crystal, symmetry, system, method, mean electron effective mass [electron masses]
InGa3Al3As7 (indium gallium aluminum arsenide), #160, (0001) plane strained biaxially by -2.25%, HSE06, 0.09
BaSrRhH5 (barium strontium rhodium hydride), #44, -, HSE06, 0.62
SrLa2SnO6 (strontium lanthanum tin oxide), #148, in the unit cell of CaLa2SnO6, r2SCAN, 0.65
Cs3CrO8 (cesium chromium oxide), #121, -, PBEsol, 3.25